Calculated properties

Crystal, Space group, Theory, Vacuum work function [eV]
TiAl3-type TaPd₃(111), -, DFT (r2SCAN), 4.5
CaTi₂O₄(130), "Cmcm, no. 63", DFT-PBEsol, 1.6